DFT results

| compound | symmetry | method | result |
|---|---|---|---|
| cesium chromium iodide Cs2CrI4 | Cmce | r²SCAN+rVV10 | formation energy -1.29 eV/atom |
| PdRhSe2I2 | C2/m | r²SCAN+rVV10 | net magnetic moment μ 0.00 μB per atom |